First-principles data

compound; space group; theory; result
HfGeO4; I41/amd; GGA-PBEsol; "elastic stiffness constant C33 457.2 GPa; elastic stiffness constant C44 90.34 GPa; Hill-averaged Poisson ratio 0.315; aggregate compressional wave velocity V_P 6.646 km/s; S-wave velocity of the polycrystalline material 3.453 km/s; Debye temperature derived from elastic moduli 508.2 K"
BaMgAl; I4/mmm, tetragonal; HSEsol; "elastic stiffness constant C33 40.10 GPa; elastic stiffness constant C44 11.35 GPa; Hill-averaged Poisson ratio 0.259; aggregate compressional wave velocity V_P 3.801 km/s; S-wave velocity of the polycrystalline material 2.169 km/s; Debye temperature derived from elastic moduli 228.1 K"
LiSr₂AgO₄; P4/mmm, tetragonal; HSEsol; "elastic stiffness constant C33 178.4 GPa; elastic stiffness constant C44 41.60 GPa; Hill-averaged Poisson ratio 0.274; aggregate compressional wave velocity V_P 5.625 km/s; S-wave velocity of the polycrystalline material 3.140 km/s; Debye temperature derived from elastic moduli 438.5 K"
Rb2ZnCl2Br2; I4/mmm; HISS; "elastic stiffness constant C33 32.42 GPa; elastic stiffness constant C44 5.04 GPa; Hill-averaged Poisson ratio 0.299; aggregate compressional wave velocity V_P 2.854 km/s; S-wave velocity of the polycrystalline material 1.528 km/s; Debye temperature derived from elastic moduli 162.9 K"
MoVN₂; P6̄, hexagonal; GGA-PBEsol; "elastic stiffness constant C33 877.2 GPa; elastic stiffness constant C44 212.4 GPa; Hill-averaged Poisson ratio 0.227; aggregate compressional wave velocity V_P 9.375 km/s; S-wave velocity of the polycrystalline material 5.572 km/s; Debye temperature derived from elastic moduli 878.8 K"
TiRh₄; I4/m, tetragonal; GGA-PBEsol; "elastic stiffness constant C33 364.3 GPa; elastic stiffness constant C44 175.1 GPa; Drude plasma energy ħω_p averaged over directions 3.884 eV; intraband plasma frequency ω_p (E ∥ ab) 3.937 eV; Drude ħω_p (c-axis component) 3.775 eV; bulk resistivity × MFP, directional mean 12.27 10⁻¹⁶ Ω m²"
Rb₂Ca₂SbBi; P4mm, tetragonal; HSE; "elastic stiffness constant C33 28.59 GPa; elastic stiffness constant C44 6.63 GPa; Hill-averaged Poisson ratio 0.270; aggregate compressional wave velocity V_P 2.860 km/s; S-wave velocity of the polycrystalline material 1.604 km/s; Debye temperature derived from elastic moduli 152.6 K"
NbWMo₄; P3m1, trigonal; GGA-PBEsol; "elastic stiffness constant C33 411.1 GPa; elastic stiffness constant C44 140.8 GPa; Drude plasma energy ħω_p averaged over directions 7.864 eV; intraband plasma frequency ω_p (E ∥ ab) 7.863 eV; Drude ħω_p (c-axis component) 7.867 eV; bulk resistivity × MFP, directional mean 7.159 10⁻¹⁶ Ω m²"
HfCr₂SiC₄; P3m1, trigonal; HSE; "elastic stiffness constant C33 337.1 GPa; elastic stiffness constant C44 26.03 GPa; Hill-averaged Poisson ratio 0.382; aggregate compressional wave velocity V_P 6.457 km/s; S-wave velocity of the polycrystalline material 2.818 km/s; Debye temperature derived from elastic moduli 421.6 K"
YNi₂In₄; I4/mmm, tetragonal; GGA-PBEsol; "elastic stiffness constant C33 157.6 GPa; elastic stiffness constant C44 17.85 GPa; Hill-averaged Poisson ratio 0.388; aggregate compressional wave velocity V_P 3.800 km/s; S-wave velocity of the polycrystalline material 1.624 km/s; Debye temperature derived from elastic moduli 204.7 K"
Nb₆CN₂; P312, trigonal; HSE12; "elastic stiffness constant C33 509.2 GPa; elastic stiffness constant C44 156.9 GPa; Hill-averaged Poisson ratio 0.271; aggregate compressional wave velocity V_P 7.727 km/s; S-wave velocity of the polycrystalline material 4.330 km/s; Debye temperature derived from elastic moduli 605.0 K"
BaZn₂GeGa; I4mm, tetragonal; HSE; "elastic stiffness constant C33 93.09 GPa; elastic stiffness constant C44 54.59 GPa; Hill-averaged Poisson ratio 0.187; aggregate compressional wave velocity V_P 4.220 km/s; S-wave velocity of the polycrystalline material 2.620 km/s; Debye temperature derived from elastic moduli 306.7 K"
SrLaAu₂Sb₂; P3̄m1, trigonal; GGA-PBEsol; "elastic stiffness constant C33 66.88 GPa; elastic stiffness constant C44 29.43 GPa; Drude plasma energy ħω_p averaged over directions 2.688 eV; intraband plasma frequency ω_p (E ∥ ab) 3.142 eV; bulk resistivity × MFP, directional mean 31.72 10⁻¹⁶ Ω m²; basal-plane resistivity scaling figure of merit (ρ_0λ) 23.92 10⁻¹⁶ Ω m²"
TaWS₂Te₂; P3m1, trigonal; rVV10; "elastic stiffness constant C33 53.46 GPa; elastic stiffness constant C44 5.73 GPa; Hill-averaged Poisson ratio 0.295"
Pd2Tl3; P-3m1; GGA-PBEsol; "elastic stiffness constant C33 153.8 GPa; elastic stiffness constant C44 27.51 GPa; Hill-averaged Poisson ratio 0.363; aggregate compressional wave velocity V_P 3.019 km/s; S-wave velocity of the polycrystalline material 1.401 km/s; Debye temperature derived from elastic moduli 168.9 K"
SrLaPd₂Sb₂; P3̄m1, trigonal; vdW-DF; "elastic stiffness constant C33 67.70 GPa; elastic stiffness constant C44 23.04 GPa; Hill-averaged Poisson ratio 0.339; aggregate compressional wave velocity V_P 3.583 km/s; S-wave velocity of the polycrystalline material 1.767 km/s; Debye temperature derived from elastic moduli 194.5 K"